DFT results

Task: estimate the r2SCAN result for Ba2SrCaTi4O12 (I4/mmm) (remark: doubtful: the cell and its end members may not have kept one structure).
Answer: BaSrTi₂O₆–BaCaTi₂O₆ mixing energy (P4/mmm endmembers as reference) 1.060 meV per atom